Calculated properties

compound; case; functional; remark; result
free-standing (011) slab of polar orthorhombic (Pca21) HfO2 with 8 cation layers; polar axis: c, cell area: 37 Å², adsorbed H2O: 2 per face, H⁺ moved from positive to negative face: 1; r2SCAN+rVV10; not checked against measurements; "average nearest-neighbour bond length in cation plane 1 starting from the polarisation's positive face 2.072 angstrom; average nearest-neighbour bond length in cation plane 2 starting from the polarisation's positive face 2.134 angstrom; average nearest-neighbour bond length in cation plane 3 starting from the polarisation's positive face 2.131 angstrom; average nearest-neighbour bond length in cation plane 4 starting from the polarisation's positive face 2.131 angstrom; average nearest-neighbour bond length in cation plane 5 starting from the polarisation's positive face 2.130 angstrom; average nearest-neighbour bond length in cation plane 6 starting from the polarisation's positive face 2.133 angstrom"
Ru(0001) whose terrace holds 4.0 Cl atoms per nm²; etch step *RuCl3 + *Cl → RuCl4(g) (the Ru is an adatom, and takes Cl from the terrace), 1.01 nm² surface cell; RPBE//r2SCAN+rVV10; "not checked against measurements; its electronic state is in doubt"; "surface reaction energy before product desorption -0.20 eV; ΔE_rxn with the product adsorbed in its lowest-energy form found -0.36 eV"
gas-phase abstraction Rh(Me-amd)(CO)2 + OH → Rh(CH3NC(CH3)NCH2)(CO)2 + H2O; Me-amd: N,N'-dimethylacetamidinate; ωB97X-D3(BJ); -; "ΔS of reaction at 1 bar and 298 K -7.0 J/(mol K); ZPE contribution to the enthalpy of reaction 1.0 kJ/mol"
amorphous Ta50C25N25 with one added Ru atom; geometry-optimized from the largest cavities, site average; r2SCAN; a learned potential made the glass; "net atomic charge of Ru from Bader analysis, saddle point of the easiest hop -0.34 e; Bader volume of Ru at the saddle point of the lowest-barrier hop 16.5 Å³; Ru magmom at the transition state of the easiest hop 0.0 μ_B; distance between Ru and the closest neighboring atom at the saddle point of the lowest-barrier jump 2.10 angstrom"